DFT results

Calculations on SnGe₂SiO₈ in No. 71 with DFT (PBEsol) yield an incompressibility of 222 GPa.
Calculations on ZnHfN₂ in No. 122 with PET-MAD-S 1.6 (machine-learned potential) yield an incompressibility of 148 GPa.
Calculations on InGa6N4Sb3 in Cm with MACE-MPA-0 (machine-learned potential) yield an incompressibility of 52 GPa.
Calculations on MgY2O4 in Imma with PET-OMAD-S (machine-learned potential) yield an incompressibility of 129 GPa.
Calculations on Na2SnZrSeS3 in Pm with SevenNet-l3i5 (machine-learned potential) yield an incompressibility of 31 GPa.
With BEEF-vdW, we obtain for InCuSb in No. 216 an incompressibility of 55 GPa.
With HISS, we obtain for Nb₂CrMn in No. 225 an incompressibility of 226 GPa.
With PET-MAD-S 1.6 (machine-learned potential), we obtain for Al₄Se₃Po₂ in No. 12 an incompressibility of 55 GPa.
Calculations on Cs₂WO₂S₂ in No. 15 with DFT (PBEsol) yield an incompressibility of 13 GPa.
Calculations on Hg₄MgSe₄Te in No. 44 with MACE-MPA-0 (machine-learned potential) yield an incompressibility of 38 GPa.
With SevenNet-0+D3(BJ) (machine-learned potential), we obtain for Ag₂Au₂Br₃Cl₅ in No. 1 an incompressibility of 12 GPa.
With HSE03, we obtain for CaPdGa₂Pb in No. 107 an incompressibility of 60 GPa.